r2SCAN predicts that Sn₂Si₄CGe₅ (space group Cm) has an a-axis lattice constant of 20.52 Å, a unit cell dimension b of 3.881 Å, a c lattice constant of 6.845 Å, a ρ of 4.681 g/cm³, an average distance from each atom to its closest neighbor of 2.315 Å and a conventional unit cell angle β of 109.4 °.

PBEsol gives ordered Ge₀.₂₅Si₀.₇₅ (space group P-4m2) an a-axis lattice constant of 3.888 Å, a c lattice constant of 5.495 Å, a ρ of 3.137 g/cm³ and an average distance from each atom to its closest neighbor of 2.371 Å.